Calculated properties

compound, system, functional, remark, O 1s BE shift (initial state only) vs. mean O BE of the defect-free film [eV], "O 1s binding energy shift in the initial-state approximation, relative to the same atom without the defect [eV]"
amorphous oxide with a metal composition of In:Ga:Zn = 3:1:1, "O atom (bonded to 3 In and 1 Zn; 3.29 Å from the defect) at an O vacancy (charge 0; the missing O was bonded to 2 In and 2 Zn; nearest metals In at 1.8 Å, Zn at 2.0 Å, Zn at 2.1 Å, In at 2.4 Å and Zn at 3.2 Å)", r2SCAN, not checked against measurements; a learned potential made the glass; with the core hole its sign may differ, -0.17, 0.03
am-InGaZnO4, "O atom (bonded to 1 Ga and 2 Zn; 1.81 Å from the defect) at interstitial H (charge +1; as a hydroxyl; nearest metals Zn at 2.3 Å, Zn at 2.6 Å, Zn at 2.6 Å, Zn at 2.7 Å and Ga at 2.8 Å)", r2SCAN, "not checked against measurements; a learned potential made the glass; without the cell's charged background, about 0.2 eV higher per unit of positive charge; with the core hole its sign may differ", 0.24, 0.27
a-GaZnO (Ga:Zn = 1:1), "O atom (bonded to 2 Ga and 1 Zn; 3.82 Å from the defect) at interstitial H (charge +1; as a hydroxyl; nearest metals Zn at 2.3 Å, Zn at 2.4 Å, Zn at 2.5 Å, Zn at 2.8 Å and Zn at 3.2 Å)", r2SCAN, "not checked against measurements; a learned potential made the glass; without the cell's charged background, about 0.2 eV higher per unit of positive charge; with the core hole its sign may differ", -0.19, 0.31
amorphous In-Ga-Zn oxide (In:Ga:Zn = 4:1:1), "O atom (bonded to 3 In and 1 Zn; 3.56 Å from the defect) at an O vacancy holding one H (charge -1; as H on metal; the missing O was bonded to 2 In, 1 Ga and 1 Zn; nearest metals Zn at 1.8 Å, In at 1.8 Å, Zn at 2.5 Å, In at 2.7 Å and In at 3.5 Å)", r2SCAN, "not checked against measurements; a learned potential made the glass; it may ionize in a larger cell; metals trap two of the electrons, and in HSE06 such forms are almost never as stable as charge +1; without the cell's charged background, about 0.2 eV higher per unit of positive charge; with the core hole its sign may differ", 0.38, 0.20